Calculated properties

r²SCAN run on Y3Mg3PtAu2 (P-62m) finished: bare intraband plasma frequency ħω_p = 3.76 eV, smallest eigenvalue of the unscreened plasma frequency tensor = 3.08 eV, lowest plasmon energy = 11.38 eV, localised surface plasmon Q factor (−ε1/ε2) for 633 nm light = 0.33, solar absorptance αs (opaque) = 36 %, T_lum (film thickness 10 nm) = 28 %
r2SCAN+rVV10 run on ordered CdTe0.2S0.8 (I-4m2) finished: hole effective mass in the ab plane = 0.41 m0
r²SCAN run on Hf6NbAl5 (Cmmm) finished: bare intraband plasma frequency ħω_p = 2.67 eV, smallest eigenvalue of the unscreened plasma frequency tensor = 2.40 eV, lowest plasmon energy = 17.07 eV, localised surface plasmon Q factor (−ε1/ε2) for 633 nm light = 0.01, solar absorptance αs (opaque) = 41 %, T_lum (film thickness 10 nm) = 19 %
r²SCAN run on V5Mo (P-3m1) finished: electron occupation of the 3d subshell per vanadium atom = 3.9, centre of gravity of the occupied V 3d states with respect to the Fermi energy = -1.55 eV, electron occupation of the 4d subshell per molybdenum atom = 5.5, centre of gravity of the occupied Mo 4d states with respect to the Fermi energy = -2.26 eV
r²SCAN run on Ti3CuZn2 (P4/mmm) finished: unscreened plasma frequency = 4.47 eV, vF,rms = 4.51 ×10⁵ m/s, λ × ρ0 = 11.6 ×10⁻¹⁶ Ω m², lowest Drude plasma frequency = 3.61 eV, highest plasma frequency ωp in any direction = 4.84 eV, ρ × λ (best axis) = 9.67 ×10⁻¹⁶ Ω m²
r2SCAN+rVV10 shifted to the HSE06 gap run on C12H16Cd5Cl2N28O2 (P-1) finished: long-wavelength refractive index = 1.75, high-frequency dielectric constant ε∞ = 3.05, refractive index at 589 nm = 1.78, long-wavelength birefringence = 0.236, birefringence (λ = 589 nm) = 0.260, reciprocal dispersive power = 34
r²SCAN run on YMgGa4 (P-6m2) finished: optical reflectivity R at 450 nm = 69 %, optical reflectivity R at 550 nm = 62 %, optical reflectivity R at 633 nm = 66 %, optical reflectivity R at 650 nm = 67 %
r2SCAN+rVV10 run on Na2CdGe2Se6 (Cc) finished: VB1–VB2 splitting = 0.00 eV